First-principles data

HSE06-D3(BJ)//r2SCAN+rVV10 predicts that the reaction MoF6 → MoF5* + F* at a full inhibitor layer of acetylacetone (enol) (bound by Hacac → C5H7O2* + H*; 0.7 per nm²) on amorphous SiO2 with 4.1 OH per nm² (1.45 nm² cell) (remark: not checked against measurements; from a constrained structure, not a true saddle; one patch of a glass that a learned potential made; the slab has a lower form) has a transition-state energy relative to the separated reactants of 0.24 eV and an activation barrier from the adsorbed state of 1.00 eV.

ωB97X-D3(BJ) predicts that gaseous IrH2F2 (name: difluorodihydridoiridium) has an Ir–H distance (center to ligand) of 1.522 Å, an Ir–F distance (center to ligand) of 1.895 Å, an angle between two Ir–F bonds of 171 °, a smallest angle subtended at iridium by its fluorine and hydrogen neighbours of 93 °, a max. bond angle F-Ir-H of 94 ° and an angle between two Ir–H bonds of 75 °.

HISS predicts that H at an interstitial site in amorphous In-Ga-Zn oxide (In:Ga:Zn = 4:2:3 at. ratio) (realization no. 6 of the 168-atom cell) (remark: a learned potential made the glass; the activation energy is too high, to judge by measurements; the highest saddle's energy is only estimated) has a long-range diffusion barrier relative to the most stable site, q = +1 of 1.17 eV.

rev-vdW-DF2//r2SCAN+rVV10 predicts that the reaction O-H* + HfCl4 → O-HfCl3* + HCl on beta-Si₃N₄ (0001) with 6.0 OH and 6.0 NH groups per nm² (surface cell area 1.50 nm²) (remark: r2SCAN+rVV10 missed its lab check on barriers; a lower path may exist; the slab has a lower form) has a transition-state energy relative to the separated reactants of 0.30 eV.

HSE06 (partly with r2SCAN force constants) + T-matrix and Boltzmann transport predicts that an O_Sb center in B3 AlSb (defect charge -1, O in a relaxed off-site position, scattering by free carriers excluded) (remark: the same calculation in r2SCAN missed its lab check on dopants that give free carriers; the defect's scattering is probably a little low; rough, as it's largely extrapolated to long waves) has a κph (T = 300 K, n_def = 1 × 10²¹ cm⁻³) of 3.31 W m⁻¹ K⁻¹.

r2SCAN gives an extra O atom in amorphous Ti35Al15N50 (in one cell, at the highest saddle of the easiest endless path, with nearby atoms Ti 1.80, Ti 1.94, N 2.41 Å away) (remark: a learned potential made the glass) an atoms-in-molecules (AIM) net charge on the O atom of -1.14 e, an approximate partial volume of O of 9.2 Å³, a change in the cell's magnetic moment on adding O of -2.05 μB and a displacement of the most displaced host atom (N) of 0.78 Å.

PBE0-D3(BJ) predicts that the gas-phase reaction WO(NMe2)4 → W(O)H(NMe2)3 + MeN=CH2 has an imaginary frequency of the transition state (absolute value) of 226 cm-1, a breaking C-H bond length in the transition state of 1.805 Å, a breaking W-N bond length in the transition state of 2.424 Å and a d(W-H) of the forming bond in the transition state of 1.766 Å.

r2SCAN gives the [11̄0] asymmetric tilt Σ3 (551̄)/(117) GB of Ge (diamond structure) (remark: from thin grains and few k-points, so it can be tenths of an eV off; the two grains' band edges are offset, which narrows the gap; may depend on the cell's size) a computed band-gap energy of 0.07 eV.

r2SCAN gives HfO₂ (polar orthorhombic, No. 29) doped with Y on 12.5% of cation sites and F on 6.25% of anion sites (stress-free, single Hf₂₈Y₄O₆₀F₄ special quasirandom structure, collective polarization reversal through the Pbcm intermediate with oxygen crossing the cation planes) (remark: not checked against measurements) a ferroelectric switching energy barrier of 163.8 meV per formula unit, an energy difference between the reversed and initial states at fixed dopant positions of 10.2 meV per formula unit and a spontaneous polarisation along c, taken as half the switched charge of 64.5 μC cm⁻².

PBE0-D3(BJ)//ωB97X-D3(BJ) gives the gas-phase dissociative ionization e⁻ + MgMe(NH2) → MgMe⁺ + NH2 + 2 e⁻ (remark: not checked against measurements) a 0 K thermochemical limit for the reaction of 10.09 eV.

PBEsol predicts that the band of the Si-H stretch of SiH bonded to two Cl and Si (one mode per cell) at the reacting site after the step SiH2Cl2(g) → SiHCl2* + H* (at two bonded surface atoms (bare Si and bare Si)) on otherwise H-covered Si(110) (1.3 nm² cell) (remark: the product may have lower forms) has a mean internuclear distance r of the bonds taking part in the stretch of 1.492 Å.

r2SCAN+rVV10 with spin–orbit coupling gives Re_Mo in free-standing monolayer 2H-MoTe₂ (remark: such values missed their lab check) a donor level (+/0) above Ev of 0.55 eV, a donor ionization energy (+/0) of 0.49 eV, a vacuum-referenced (+1/0) charge transition level of -4.39 eV, an acceptor ionization energy (0/-) of 1.15 eV, an acceptor level (0/-) below Ec of -0.11 eV and a vacuum-referenced (0/-1) charge transition level of -3.80 eV.

transition-state theory on rev-vdW-DF2//r2SCAN+rVV10 predicts that the reaction HfCp(NMe2)3 → C11H22HfN3* + H* (by C-H scission; HfCp(NMe2)3 = (cyclopentadienyl)tris(dimethylamido)hafnium) at a full inhibitor layer of methanethiol (bound by MeSH → CH3S* + ½ H2; 6.3 per nm²) on bare ruthenium(0001) (10 Pa gas pressure, 1.57 nm² cell) (remark: not checked against measurements; a product has no bond to the surface, and might desorb; an unconfirmed saddle; the inhibitors move aside, over an unknown barrier; with estimated vibrations) has a log10(k_rev/s⁻¹) at 250 °C of 9.5.

r2SCAN on r2SCAN+rVV10 geometries gives a C atom (bonded to O and Co; C-O 1.14 Å, C-Co 1.76 Å; one of 5 alike) of intact adsorbed dicobalt hexacarbonyl tert-butylacetylene on bare, unpassivated amorphous InGaZnO₄ (θ = 0.86 nm⁻²) (remark: one small patch, and a learned potential made the glass) a Bader charge on C in the ground state of 1.05 e and a full span of initial-state C 1s XPS shifts within the set of like atoms (highest − lowest) of 0.32 eV.

r2SCAN+rVV10 gives single Li atom on unsupported 1H-phase MoS₂ monolayer with one substitutional O at an upper-face S site (at the site where it settles coming from above) an electrons lost by Li according to Bader charge analysis of 0.92 e, a minimum Li–O distance of 1.85 Å and a minimum Li–Mo distance of 2.81 Å.

PBE0-D3(BJ) predicts that the gas-phase reaction InCl3(py) → InCl3 + pyridine (py: pyridine) has a d(In-N) to the leaving ligand in the reactant of 2.254 Å, a total WMBO to the leaving ligand of 0.40, a reciprocal of the compliance constant of the bond that breaks of 112 N/m, a QTAIM charge of the leaving ligand in the reactant of 0.15 e and an electronic dissociation energy to frozen fragments of 161 kJ mol⁻¹.